Computed values

The band of the symmetric Rh-N stretch of NH bonded to N and two Rh (mixed with the skeletal bend at NH bonded to N and two Rh; skeletal bend at Rh bonded to N and 9 Rh; one mode per cell) at the reacting site after the step N2H4 → NHNH2* + H* (N2H4 dissociates at a bond to H) on pristine Rh(111) slab (1.0 nm² cell) was studied in DFT (PBEsol) (remark: not checked against measurements; the product may have lower forms), where its infrared intensity per cell for polarization perpendicular to the surface equals 0.2 km/mol. V_Ta at an edge dislocation with Burgers vector 1/2⟨111⟩ in Ta in Im3̄m, No. 229 (Burgers vector 1/2⟨111⟩, line along ⟨112⟩, glide plane (110), one defect per 8.0 Å of line) was studied in DFT (PBEsol), where its distance from the dislocation core center to the most stable site equals 0.7 Å. An O atom (neighbours Ga at 1.91 Å (which has 4 O), Ga at 2.06 Å (5 O), In at 2.24 Å (6 O), In at 2.30 Å (5 O); 2.44 Å from the defect) at an O vacancy (charge 0; the missing O was bonded to 2 In and 1 Ga; nearest metals In at 1.9 Å, In at 2.1 Å, Ga at 2.1 Å, In at 3.4 Å and In at 3.5 Å) in non-crystalline In-Ga oxide of metal composition In:Ga = 3:1 was studied in LAK on r²SCAN geometries (remark: such values missed their lab check; a learned potential made the glass; it may ionize in a larger cell), where its oxygen-17 quadrupolar coupling C_Q equals -1.66 MHz and its quadrupole asymmetry parameter η equals 0.12. Within rev-vdW-DF2 + harmonic transition-state theory, outward migration of carbon at Mo(100) (1.3 C atoms/nm², from its most stable site up to 2.15 Å deep to that on the surface) (remark: this method missed its lab check) is found to have a decadic logarithm of the 200 °C rate coefficient in s⁻¹ of -9.4, a decadic logarithm of the 300 °C rate coefficient in s⁻¹ of -5.5 and a decadic logarithm of the 400 °C rate coefficient in s⁻¹ of -2.7.